Computed values

ZnO(10-10) (wurtzite, clean surface), F atom (in F5Mo; bonded to Mo, and to Zn of the surface; F-Mo 2.09 Å, F-surface Zn 1.94 Å) of reacted MoF6 (split into F5MoO (with O from the slab, on Zn) and F (on Zn)), coverage = 0.75/nm2 by r2SCAN on r2SCAN+rVV10 geometries (remark: other products may be lower) => Bader charge of F (ground state) -0.74 e, Bader charge of F (with the core hole, counting its charge) -0.02 e, adsorbate's gain of Bader electrons with the core hole (which overstates the charge transfer) 0.29
Si0.5Ge0.5(100), with OH on each dimer's Si and H on its Ge, on alternate sides of the row, F atom (in C4F6; bonded to C; F-C 1.39 Å; one of 3 alike) of reacted hexafluorobutadiene (inserted into a surface Ge-Si bond), coverage 0.82 per nm² by r2SCAN on r2SCAN+rVV10 geometries (remark: one random arrangement of the alloy; other products may be lower) => Bader charge of F (ground state) -0.68 e, Bader charge of F (with the core hole, counting its charge) 0.03 e, adsorbate's gain of Bader electrons with the core hole (which overstates the charge transfer) 0.28, range of the initial-state F 1s shifts over the like atoms (highest less lowest) 0.19 eV
aminated m-HfO2(001) (3.8 μ-NH2 nm⁻², 3.8 μ-OH nm⁻²), F atom (in F2N; bonded to N; F-N 1.39 Å) of reacted NF3 (split into F2N (on N) and F (on Hf)), coverage = 0.95/nm2 by r2SCAN on r2SCAN+rVV10 geometries (remark: the surface is metastable, as it has a lower form; other products may be lower; less sure, as electrons probably drifted into a level that the hole pulls down) => Bader charge of F (with the core hole, counting its charge) 0.19 e, adsorbate's gain of Bader electrons with the core hole (which overstates the charge transfer) 0.33
bare Ge(100) p(2×2) surface with tilted dimers, F atom (bonded to Ge of the surface; F-surface Ge 1.76 Å) of reacted SF4 (split into F2S (on Ge) and 2 × F (on Ge)), coverage = 0.78/nm2 by r2SCAN on r2SCAN+rVV10 geometries (remark: other products may be lower) => Bader charge of F (ground state) -0.72 e, Bader charge of F (with the core hole, counting its charge) 0.00 e, adsorbate's gain of Bader electrons with the core hole (which overstates the charge transfer) 0.24
bare C54-TiSi2(001), F atom (bonded to C; one of 2 alike) of intact adsorbed CF3, coverage 0.64 per nm² by r2SCAN on r2SCAN+rVV10 geometries (remark: the thin slab distorts; the surface is metastable, as it has a lower form) => Bader charge of F (ground state) -0.68 e, Bader charge of F (with the core hole, counting its charge) 0.02 e, adsorbate's gain of Bader electrons with the core hole (which overstates the charge transfer) 0.37, range of the initial-state F 1s shifts over the like atoms (highest less lowest) 0.08 eV
bare TiO2 anatase (101) surface, F atom (bonded to C; one of 5 alike) of intact adsorbed hexafluoroacetylacetone (enol), coverage = 0.86/nm2 by r2SCAN on r2SCAN+rVV10 geometries (remark: at best metastable, as a reacted form is lower) => Bader charge of F (ground state) -0.65 e, Bader charge of F (with the core hole, counting its charge) 0.08 e, adsorbate's gain of Bader electrons with the core hole (which overstates the charge transfer) 0.19, range of the initial-state F 1s shifts over the like atoms (highest less lowest) 0.53 eV
bare (0001)-oriented β-Si3N4 surface, F atom (bonded to Si of the surface; F-surface Si 1.61 Å) of reacted MoF6 (split into F3Mo (on N) and 3 × F (on Si)), coverage = 0.67/nm2 by r2SCAN on r2SCAN+rVV10 geometries (remark: the surface is metastable, as it has a lower form; other products may be lower) => Bader charge of F (ground state) -0.87 e, Bader charge of F (with the core hole, counting its charge) -0.07 e, adsorbate's gain of Bader electrons with the core hole (which overstates the charge transfer) 0.15
bare AlN(10-10), F atom (bonded to C, and to Al of the surface) of intact adsorbed hexafluorobutadiene, coverage 1.08 per nm² by r2SCAN on r2SCAN+rVV10 geometries (remark: at best metastable, as a reacted form is lower) => Bader charge of F (ground state) -0.72 e, Bader charge of F (with the core hole, counting its charge) -0.03 e, adsorbate's gain of Bader electrons with the core hole (which overstates the charge transfer) 0.19